| Crystal | Symmetry | Method | Magnetic moment [μB per atom] |
|---|---|---|---|
| Ca8Ta16O31 | Cm | DFT-r2SCAN | 0.00 |